lanthanum iridium silicide (LaIr3Si2) (#191), (10-11) slab by r2SCAN+rVV10 → surface energy σ 2.04 J m⁻²
Hf2N2Po (P-3m1) by GGA-PBEsol → atomic volume 16.7 Å^3/atom
scandium vanadium antimonide (ScVSb) (#63) by r2SCAN+rVV10 → formation energy from the elements -0.66 eV per atom
ZnS2O6F2 (R-3) by r2SCAN+U, scaled to measurement → photoluminescence (PL) emission energy of divalent manganese from r2SCAN with a Hubbard U correction 2.04 eV
beryllium cobalt oxide (BeCo2O4) (#62) by HSE06 → calculated VBM–CBM gap 3.65 eV
Ba2IrTaO6 (Fm-3m), gap: HSE06, wavelength: 589, thickness: 500 by an independent-particle absorption spectrum (r2SCAN, shifted to HSE06's gap) → calculated optical absorption edge minus bandgap 0.64 eV, index of refraction at 589 nm 2.36, birefringence Δn at 589 nm 0.000
ScIr2 intermetallic (#194) by r²SCAN → theoretical density 14.39 g/cm^3, decomposition energy (negative if stable) -35 meV atom⁻¹, atomization energy per atom 6.94 eV per atom, DOS at the Fermi level 0.34 per eV per atom
cesium lanthanum cadmium sulfide (CsLaCdS3) (#63) by GW (G₀W₀@r2SCAN) → calculated VBM–CBM gap 4.09 eV
solute Sb in host Ag (T = 285 °C, +0.6 GPa applied) by our DFT code (LDA) (remark: positive pressure is hydrostatic tension) → binding energy between a solute atom and a vacancy 0.386 eV, exchange barrier Eex 0.534 eV, solute relaxation volume 7.70 Å³, log10 solute diff. coeff. (cm2/s) -15.97
NaMgCl3 (R-3), (0001) surface by r2SCAN+rVV10 → ionisation energy 7.44 eV
Ba3Y2O5Se (#123) by r2SCAN, of the electrons alone → refr. index 2.088, double refraction 0.008
Pt overlayer on Ru(0001) by VASP (RPBE) → center of the d band -2.45 eV, minimum site-exchange energy with the second layer 0.61 eV, OH adsorption energy minus the scaling prediction 0.03 eV, ORR overpotential 0.597 V, η_HER 0.00 V
F (CN = 4) neighboring Ge and Sr (ZrO2 host, Δμ(O) = −3 eV) by VASP (HSE06 single points, Freysoldt) (remark: Fermi level 2 eV below the conduction edge) → formation energy E_f 1.97 eV
Ti2Cu3P4 (Pm) by r²SCAN → theoretical density 4.98 g/cm^3, decomposition energy (negative if stable) 56 meV atom⁻¹, atomization energy per atom 4.45 eV per atom, DOS at the Fermi level 0.25 per eV per atom
TlAg6Te4 (I4/mmm) by r2SCAN+rVV10 → theoretical density 7.99 g/cm^3, decomposition energy (negative if stable) 33 meV atom⁻¹, atomization energy per atom 2.95 eV per atom, DOS at the Fermi level 0.29 per eV per atom
breithauptite (nickel monoantimonide) (#194) by GGA-PBE → magnetization M 0.00 μB/atom